Computed values

| Formula | Space group | Theory | Linear specific heat coefficient at the r2SCAN level [mJ/(mol K²)] |
|---|---|---|---|
| PdAu2 | Immm | r2SCAN with the coupling to phonons | 2.30 |
| Al1 Li2 Zn1 | F-43m, cubic | r2SCAN with the coupling to phonons | 2.86 |
| Sn4P3S | Pm-3m | r2SCAN with the coupling to phonons | 12.23 |
| Bi1 H1 Rh3 | Pm-3m, cubic | r2SCAN with the coupling to phonons | 10.99 |
| Ag1 Au1 Pd2 | I4/mmm, tetragonal | r2SCAN with the coupling to phonons | 4.65 |
| Lu2RuZn | Fm-3m | r2SCAN with the coupling to phonons | 7.15 |
| In1 La1 Rh1 | P-62m, hexagonal | r2SCAN with the coupling to phonons | 9.81 |
| S4 Sc2 Zr1 | Cmmm, orthorhombic | r2SCAN with the coupling to phonons | 11.82 |
| Hg4 Si1 Sr6 | P4/mmm, tetragonal | r2SCAN with the coupling to phonons | 20.23 |
| B1 Ga2 La1 Ru2 | P4/mmm, tetragonal | r2SCAN with the coupling to phonons | 3.81 |
| TbSc4S5 | C2/m | r2SCAN with the coupling to phonons | 21.15 |
| CaTi4N5 | R-3m | r2SCAN with the coupling to phonons | 13.66 |
| As1 Ni1 O1 Y1 | P4/nmm, tetragonal | r2SCAN with the coupling to phonons | 5.55 |
| B4 Rh3 Ru2 Sr2 | Fmmm, orthorhombic | r2SCAN with the coupling to phonons | 17.21 |
| Li1 Tl2 | I4/mmm, tetragonal | r2SCAN with the coupling to phonons | 4.56 |
| Lu3 Th1 | Pm-3m, cubic | r2SCAN with the coupling to phonons | 17.24 |
| B2 Be2 Ti1 | P-3m1, trigonal | r2SCAN with the coupling to phonons | 6.93 |
| Be3 Cu1 Mo2 | R-3m, rhombohedral | r2SCAN with the coupling to phonons | 8.09 |
| Al2 Ga1 Si7 Y5 | P-6m2, hexagonal | r2SCAN with the coupling to phonons | 26.18 |
| B2 LiTl | - | r2SCAN with the coupling to phonons | 2.81 |
| F1 K1 Nb4 O5 | P4/mmm, tetragonal | r2SCAN with the coupling to phonons | 5.72 |